Simulation summary

Crystal  Symmetry  Functional  Optical absorption per unit volume of a small spherical particle in water between 400 and 700 nm [μm²/μm³]  Optical absorption per unit volume of a small spherical particle in water between 700 and 1350 nm [μm²/μm³]
CuGeSe3  P21/m  r2SCAN+rVV10  13  6.9
CuIr8Y3  R3m, rhombohedral  r2SCAN  12  2.9
InPt6Ge  P4/mmm, tetragonal  r2SCAN  8.9  2.2
PtPd9La3B2  P-3m1, trigonal  r2SCAN  18  5.3
ZrTaTe4  P-3m1  r2SCAN+rVV10  18  7.1
Cu3RhMg2  R-3m, rhombohedral  r2SCAN  18  4.2
Mg6Al7  R-3m  r2SCAN  5.1  1.4
Ag5Zn2Ga4  C2/m  r2SCAN  9.1  2.9
Zr3Ta3N  Fd-3m  r2SCAN  13  4.8
TaFe4Ga  F-43m  r2SCAN  12  3.8
AlHf8  I4/mmm, tetragonal  r2SCAN  18  4.4
CaScAg2  P4/mmm  r2SCAN  36  8.6
Pt2Bi2Te  P21/m  r2SCAN+rVV10  14  4.6
MgLa3N  Cmmm, orthorhombic  r2SCAN+rVV10  29  5.9
CrVTi  Imma, orthorhombic  r2SCAN  9.7  3.3
InTeS  Cmcm, orthorhombic  r2SCAN+rVV10  9.8  7.3
Ga2IrMgBa  P4/mmm, tetragonal  r2SCAN  11  4.1
Al2Ga9Mg  P4/mmm, tetragonal  r2SCAN  2.0  0.53
Cu2SrBaGe2  P-3m1, trigonal  r2SCAN  35  4.5
Pd4Zn2GaSn  P4/mmm  r2SCAN  30  2.9
Mg9YSr2  R-3m, rhombohedral  r2SCAN  20  5.1
Pt3MgB  R-3m, rhombohedral  r2SCAN  15  4.9
ordered W0.5Mo0.5  Cmme, orthorhombic  r2SCAN  9.4  5.1
BiIn  P4/nmm, tetragonal  r2SCAN+rVV10  12  2.5
CoNb2B2  P4/mbm, tetragonal  r2SCAN  11  4.3
Zn4Cu4La3  Immm, orthorhombic  r2SCAN  21  4.2
CrRhIr  I4mm  r2SCAN  8.2  2.4
Ti2HfN3  Immm, orthorhombic  r2SCAN  47  1.8
InNi2Sr  R-3m, rhombohedral  r2SCAN  24  8.1
Zn5Ca2Ge3  P-4m2, tetragonal  r2SCAN  12  4.6
TmPtAl  Pnma  r2SCAN  19  5.1
YCa3B24  Cmmm, orthorhombic  r2SCAN  3.1  13